Computed values

K + As system (two neutral atoms in free space), lowest state found, head-on (180° c.m. scattering), c.m. energies by scalar-relativistic PBE0 (remark: not checked against measurements) -> distance of closest approach at 1000 eV 0.527 Å, distance of closest approach at 3000 eV 0.3557 Å
B + Zr system (two neutral atoms in free space), unrestricted formalism, lowest electronic state obtained by scalar-relativistic r2SCAN -> Nα − Nβ at R = 1.5 Å 1, Nα − Nβ at R = 1.6 Å 1, Nα − Nβ at R = 1.8 Å 3
gas-phase reaction ZnHBr → ZnBr + H by ωB97M(2)//PBE0-D3(BJ) -> bond dissociation energy at 298 K (as an enthalpy) 331.1 kJ mol⁻¹
OH-terminated amorphous InGaZnO4 (6.9 OH nm⁻²), Mo atom (in F6Mo; bonded to 6 F, and to O of the surface) of reacted MoF6 (turned into F6MoO (with O from the slab, on In and Zn)), coverage = 0.86/nm2 by r2SCAN ΔSCF on r2SCAN+rVV10 geometries (remark: its lab check passed, but had no case like this; one small patch, and a learned potential made the glass; the surface is metastable, as it has a lower form; its calibration, in a metal, may not carry over; other products may be lower; less sure, as electrons probably drifted into a level that the hole pulls down; functionals disagree widely; less sure for a transition metal in a compound) -> Mo 3d5/2 core-electron binding energy (CEBE) from the adsorbate-free substrate's vacuum level on a scale anchored to one measured line 238.89 eV
*CHCH2CH2C → *CCH2CH2C + *H over Ru(0001) by rev-vdW-DF2 (remark: not checked against measurements) -> energy of reaction with all species adsorbed separately -0.45 eV
monoclinic hafnium(IV) oxide, vanadium incorporated on the hafnium sublattice, total magnetic moment 1 μB for q = +2 and 0 μB for q = +1 by HSE06 (remark: the same atoms are lower as another defect; the host also self-traps holes; such energies were too low in their lab check) -> vertical excitation energy from the VBM to the defect level, initial charge state +2 1.60 eV
host Ga-O bond close to the interface of an amorphous Al2O3 film on amorphous InGa3Zn2O8, 0.9 Å into the amorphous InGa3Zn2O8 from interface 2, total charge 0, reaction: Ga-O + H2O → Ga-OH + H-O by HSE06 (remark: one path at one site in one model; the reactants have a lower arrangement; not checked against measurements) -> energy barrier from the initial state to the transition state 0.16 eV, energy difference between final and initial states, E_f − Ei -0.67 eV
the gas-phase dissociation 1,2,4,5-C6H2F4 → C6HF4 (SMILES Fc1[c]c(F)c(F)cc1F) + H, parent molecule: 1,2,4,5-tetrafluorobenzene by ωB97M-V//ωB97X-D3(BJ) (remark: not checked against measurements) -> BDE at 0 K 5.08 eV
Pca2_1 Hf0.5Zr0.5O2 (001) slab in vacuum (6 cation layers), [001] polar axis, Hf and Zr on alternating atomic planes, adsorption of 2 H2O per face plus transfer of 1 H⁺ from the positive to the negative face in each 26 Å² cell by r2SCAN+rVV10 (remark: not checked against measurements) -> ⟨q_Bader⟩ of cations in cation layer 1 (numbered from the surface that P points to) 2.68 e, ⟨q_Bader⟩ of cations in cation layer 2 (numbered from the surface that P points to) 2.67 e, ⟨q_Bader⟩ of cations in cation layer 3 (numbered from the surface that P points to) 2.67 e, ⟨q_Bader⟩ of cations in cation layer 4 (numbered from the surface that P points to) 2.67 e, ⟨q_Bader⟩ of cations in cation layer 5 (numbered from the surface that P points to) 2.67 e, ⟨q_Bader⟩ of cations in cation layer 6 (numbered from the surface that P points to) 2.68 e
a-InGaZnO (In:Ga:Zn = 4:2:3), In atom (neighbours O at 2.10, 2.13, 2.21, 2.21, 2.23 and 2.36 Å; nearest metal Zn at 2.98 Å), undefected host, quenched structure no. 4 by r2SCAN ΔSCF (remark: not checked against measurements; a learned potential made the glass) -> EB(In 3d) − ⟨EB(In 3d, defect-free film)⟩ 0.01 eV
gaseous CF3CH2OCF2CHF2, name: 1,1,2,2-tetrafluoroethyl 2,2,2-trifluoroethyl ether by binary-encounter-Bethe (BEB) theory on Hartree-Fock orbitals with an ωB97M-V threshold (remark: not checked against measurements) -> electron energy E_max at peak ionization cross section 120 eV
a-InGaZnO (In:Ga:Zn = 2:1:1), O atom (bonded to 1 In, 1 Ga and 1 Zn; 2.82 Å from the defect) at interstitial H (charge +1; as a hydroxyl; nearest metals Zn at 2.2 Å, Ga at 2.4 Å, Zn at 2.4 Å, In at 2.6 Å and In at 2.8 Å) by r2SCAN (remark: not checked against measurements; a learned potential made the glass; without the cell's charged background, about 0.2 eV higher per unit of positive charge; with the core hole its sign may differ) -> O 1s binding energy shift in the initial-state approximation, relative to the O mean in the pristine film -0.58 eV, initial-state ΔBE(O 1s) vs. the same atom without the defect 0.04 eV
dual cation-doped m-Hf0.5Zr0.5O2 (P21/c) with La on 12.5% and Si on 6.25% of cation sites and charge-compensating vacancies on 3.12% of O sites, cell and ions relaxed to zero stress, single Hf13Zr13La4Si2O62 SQS cell by r2SCAN+rVV10 -> average Bader charge of La 2.15 e, average Bader charge of Hf 2.70 e, average Bader charge of Zr 2.68 e, average Bader charge of Si 3.30 e, average Bader charge of O -1.37 e
bare Mo(110), reaction [C6H17N2Si]* + Hf(NMe2)4 → NMe2* + [C6H17N2Si]Hf(NMe2)3* (Hf(NMe2)4 = tetrakis(dimethylamido)hafnium) at a full inhibitor layer of bis(dimethylamino)dimethylsilane (bound by SiMe2(NMe2)2 → SiC6H17N2* + ½ H2; 2.0 per nm²), 1.54 nm² cell, gas at 10 Pa by transition-state theory on rev-vdW-DF2//r2SCAN+rVV10 (remark: not checked against measurements; from a constrained structure, not a true saddle; the final products' energy is unknown; with estimated vibrations) -> log10 of the net rate per site in s⁻¹ at 150 °C, for this reaction in the absence of competing ones -38.4, log10 of the net rate per site in s⁻¹ at 250 °C, for this reaction in the absence of competing ones -32.3, log10 of the net rate per site in s⁻¹ at 350 °C, for this reaction in the absence of competing ones -28.1
gaseous SF4Cl⁻, singlet, anion of: chlorotetrafluorosulfur by ωB97X-D3(BJ) -> ZPVE 0.321 eV, ω_min (harmonic) 134 cm⁻¹, highest ν_harm 833 cm⁻¹
Al–ligand bond cleavage in Al(N(CH3)2)(CH3)* yielding Al(CH3)* + N(CH3)2* on the Al-terminated γ-TiAl (110) facet by harmonic transition-state theory on RPBE//rev-vdW-DF2 -> log10(k1/s⁻¹), forward step, T = 200 °C 6.4, log10(k1/s⁻¹), forward step, T = 300 °C 7.6, log10(k1/s⁻¹), forward step, T = 400 °C 8.5, log₁₀(k_−1/s⁻¹), reverse step, per site with θ = 1 for each reacting adsorbate, T = 300 °C 8.8
titanium disilicide (TiSi2) (Cmcm), unsupported Ø 0.55 nm nanowire with [001] axial orientation, made, 6 atoms/cell, cell formula Ti2Si4 by r2SCAN (remark: this method missed its lab check on elements' work functions; magnetic here, unlike the bulk, perhaps spuriously) -> work function 4.62 eV
carbon dangling bond (three silicon neighbors) with added fluorine near the interface between SiO2 and the polar faces of 4H-SiC (model 3), d = 0.9 Å into 4H-SiC, interface 2: SiO2/C-face 4H-SiC(000-1) by HSE06 (remark: one site in one model; the site was built around H, so may be tight; a lower structure may be missing; not checked against measurements) -> dissociation energy for release of a free F atom, defect charge q = 0 in both initial and final states 4.03 eV, energy gained on binding a free F atom with the Fermi level at the top of the 4H-SiC valence band 4.03 eV, energy gain on capture of a neutral F atom from vacuum (Fermi level at the centre of the 4H-SiC gap, positive if exothermic) 4.03 eV, energy released on binding a free F atom with the Fermi level at the bottom of the 4H-SiC conduction band 2.71 eV
fluorinated β-phase Ga2O3(010) with 11.6 F per square nanometre, reaction Ga(acac)3* → Ga vacancy + Ga(acac)3(g) at a top Ga atom (originally bonded to 3 F and 2 O), 1.37 nm² surface cell by RPBE//r2SCAN+rVV10 (remark: not checked against measurements; a state may be metastable; crowded by its periodic images; the surface is metastable, as it has a lower form) -> desorption energy (E_des) of the etch product -0.97 eV
interstitial H in amorphous Ga-Zn-O with an Ga/Zn atomic ratio of 1/2, mean value over the sites by DD-PBE0 (remark: a learned potential made the glass; not checked against measurements; leaves out levels buried in the valence band, so may be too shallow; some of its traps are shallow in r2SCAN, and may ionise in a larger cell) -> filled Kohn-Sham defect level relative to the conduction band minimum (charge -1, as a hydroxyl beside two trapped electrons) -2.23 eV
bare Si(100) in the p(2×2) buckled-dimer reconstruction, C atom (in CH3; bonded to 3 H, and to Si of the surface) of reacted AlMeCl2 (split into AlCl2 (on Si) and CH3 (on Si)), coverage = 0.85/nm2 by HSE06 ΔSCF on r2SCAN+rVV10 geometries (remark: not checked against measurements; other products may be lower) -> core-level C 1s binding-energy shift (relative to C bonded to 3 H and Al in gaseous AlMeCl2) -1.58 eV
amorphous Al2O3 with 7.2 OH per nm², reaction O-H* + MoCl5 → O-MoCl4* + HCl at a full inhibitor layer of pyrrole (bound by pyrrole + OH* → C4H4N* + H2O; 2.7 per nm²), less one molecule per cell,, 1.11 nm² cell by optB88-vdW//r2SCAN+rVV10 (remark: not checked against measurements; one patch of a glass that a learned potential made; the separated products may be too high; the slab has a lower form) -> E(separated products) − E(separated reactants) -1.08 eV
reaction BOCH(CH2N(CH3)2)(CH3)* → dmap* + B* on Cu(111), dmap: 1-dimethylamino-2-propoxide by RPBE//rev-vdW-DF2 -> transition-state energy relative to the adsorbed reactant 3.06 eV
amorphous HfO2/amorphous SiO2 stack sandwiched between TiN(001) electrodes with 1.7 additional oxygen atoms/nm², O atom (bonded to 2 Hf at 2.09 to 2.31 Å, 1 Ti at 2.19 Å and 1 La at 2.34 Å; bonded to the added La; 2.1 Å into the amorphous HfO2 from the electrode's outer plane) at La on Hf's site (2.9 Å into the amorphous HfO2 from the electrode's outer plane) in a stack by PBEsol ΔSCF on r2SCAN geometries (remark: atoms' shifts narrowly missed their lab check; one small model of the interface; includes a wider rearrangement of the stack; the oxide's binding energies are probably too high) -> EB(O 1s) relative to EF, calibrated to one measured peak 530.66 eV